Calculated properties

As on N's site next to Fe on Ga's site in wurtzite GaN [P63mc] (charge +1, spin 2, about C3v symmetry, nucleus: Ga with 4 N at 1.94 to 2.00 Å, 4.66 Å from the atom with the most spin) was studied in r2SCAN on HSE06 geometries (remark: may be spin-contaminated), where its e²qQ/h for ⁶⁹Ga equals 12.7 MHz and its Voronoi atomic spin population ρ equals 0.002 electrons.
Within r2SCAN on HSE06 geometries, the Si-Be pair (Si_Ga–Be_Ga) in β-Ga2O3 [#12] (charge +1, spin 1/2, on the Ga site with 4 O at a mean 1.84 Å and the Ga site with 4 O at a mean 1.84 Å, about Cs symmetry, nucleus: Ga with 4 O at 1.83 to 1.89 Å, 4.37 Å from the atom with the most spin) is found to have an e²qQ/h for ⁶⁹Ga of 19.4 MHz and a Voronoi atomic spin population ρ of -0.001 electrons.
Within PBEsol on HSE06 geometries, the Ga-Al pair (Ga_Ge–Al_Ge) in argutite (GeO2) (charge -1, spin 1/2, about Cs symmetry, nucleus: Ga with 6 O at 1.89 to 2.05 Å, part of the defect, 2.05 Å from the atom with the most spin) is found to have an e²qQ/h for ⁶⁹Ga of -12.7 MHz and a Voronoi atomic spin population ρ of -0.004 electrons.
The Si-Ga pair (Si_Al–Ga_Al) in alpha-Al2O3 [#167] (charge 0, spin 1/2, about C3 symmetry, nucleus: Ga with 3 O at 1.96 Å, part of the defect and with the most spin) was studied in r2SCAN on HSE06 geometries (remark: this charge is never the stable one), where its e²qQ/h for ⁶⁹Ga equals 34.4 MHz and its Voronoi atomic spin population ρ equals 0.440 electrons.